| crystal | symmetry | method | remark | result |
|---|---|---|---|---|
| Hf₂CBi | P6₃/mmc, No. 194 | r2SCAN meta-GGA | - | magnetization M 0.0 μB/atom |
| Fe5Co4Ge | C2/m | phonons alone in PBEsol, with the spins held in order, at 300 K | - | electronic mean free path ℓ (300 K, phonon scattering only) 25.1 nm; phonon-limited electrical resistivity at 300 K 7.36 μΩ cm |
| Pt₃Au | R-3m, No. 166 | r2SCAN meta-GGA | - | spin polarization of the current (negative for minority spin) 0.00 %; minimum plasma frequency over all directions 5.49 eV; largest principal value of the plasma frequency tensor 7.38 eV; product of bulk resistivity and electron mean free path 5.9 10⁻¹⁶ Ω m²; ρ × λ (best axis) 4.9 10⁻¹⁶ Ω m²; ρ × λ (worst-case axis) 9.9 10⁻¹⁶ Ω m² |
| Ga₄SnSb₂Te | I-42m, No. 121 | HSEsol | - | computed VBM–CBM gap 0.8 eV |
| Ba3MgRe2O9 | P-3m1 | r2SCAN meta-GGA | - | magnetization M 0.0 μB/atom |
| TaWS₄ | P-6m2, No. 187 | r2SCAN meta-GGA | - | minimum plasma frequency over polarization directions 1.06 eV; ratio of the two largest principal plasma energies (smaller/larger) 1; flat-surface solar absorptance 69 %; luminous transmittance in daylight (10 nm film) 56 %; −ε′/ε″ (633 nm) 0.00; optical reflectivity at a wavelength of 633 nm 31 % |
| NiV2O4(SO3)2 | P-1 | r2SCAN+U | - | formation energy -1.7 eV atom⁻¹ |
| PtVO₄ | I4₁md, No. 109 | r2SCAN meta-GGA | without scattering by spins | κ_lat along the a axis at 300 K from the phonon Boltzmann equation in r2SCAN 19.20 W/mK; lattice contribution to the thermal conductivity along b at 300 K (Boltzmann transport, r2SCAN meta-GGA) 19.20 W/mK; κ_L,c(300 K) from DFT (r2SCAN) + phonon BTE 30.34 W/mK; Tr(κ_L)/3 of the isotopically pure material at 300 K (BTE, r2SCAN functional) 22.98 W/mK; largest principal value of the r2SCAN BTE lattice thermal conductivity tensor at 300 K 30.34 W/mK |
| Sr₃CaO₄ | Pm-3m, No. 221 | r2SCANh | - | formation energy -3.0 eV atom⁻¹ |
| Y₃Te₄ | C2/m, No. 12 | r2SCAN+rVV10, from the optical spectrum | - | free-carrier plasma energy 2.87 eV |
| SrMn(SeO3)2 | P21/c | r2SCAN+U | - | rigidity modulus 19 GPa; modulus of elasticity 48 GPa |
| ScRh2Sn2 | P4/nmm | r2SCAN meta-GGA | - | computed VBM–CBM gap 0.0 eV |